Calculated properties

Crystal	Symmetry	System	Method	Volume [A^3/atom]
ZnGaAlS2O2	C2	-2% biaxial strain in the (001) plane	MACE-MPA-0 (machine-learned potential)	16.3
In2BiSbS6	Pmn21	-	PET-OMAD-S (machine-learned potential)	23.4
YOsGe$_3$	I4mm, No. 107	-	rev-vdW-DF2	19.8
Y$_2$ScInN$_4$	Cmmm, No. 65	-	r2SCAN	13.5